DFT results

- [Fe(NH3)5(H2O)]2+ (solvent: water), spin quintet, in an octahedral ligand field: B3LYP-D4/C-PCM with 12 explicit outer waters average Fe–N(NH₃) bond distance 2.225 Å, average Fe–Ow bond distance 2.276 Å, number of H-bonds donated by the solute to the outer waters 7, no. of H-bonds accepted from outer H₂O 1
- aqueous [Fe(NH3)(H2O)5]³⁺, octahedral, sextet: B3LYP-D4/C-PCM with 12 explicit outer waters average Fe–N(NH₃) bond distance 2.133 Å, average Fe–Ow bond distance 2.041 Å, number of H-bonds donated by the solute to the outer waters 11, no. of H-bonds accepted from outer H₂O 1